DFT results

HSE06 ΔSCF on r2SCAN+rVV10 geometries run on fluorinated (-111) surface of monoclinic HfO2 with 18.3 F atoms per nm², Hf atom (bonded to 4 N, and to 2 F of the surface) of intact adsorbed Hf(NMe2)4, surface concentration Γ = 0.76 nm⁻² (remark: not checked against measurements; the surface is metastable, as it has a lower form; a bond of the surface opens; less sure for a transition metal in a compound) finished: Hf 4f7/2 core-level binding energy shift relative to hafnium bonded to 4 nitrogen atoms in gas-phase tetrakis(dimethylamido)hafnium = 2.97 eV
scalar-relativistic r2SCAN run on free pair of neutral neon and barium atoms, putative electronic ground state finished: HOMO energy at 0.2 Å = -3.18 eV, HOMO energy at 0.25 Å = -3.62 eV, HOMO energy at 0.3 Å = -3.23 eV, HOMO energy at 0.4 Å = -1.90 eV, HOMO energy at 0.45 Å = -2.96 eV, HOMO energy at 0.5 Å = -2.91 eV